First-principles data

1. stalderite (TlCuZn2As2S6), (100) surface: DFT-r2SCAN surface energy γ 0.36 J/m2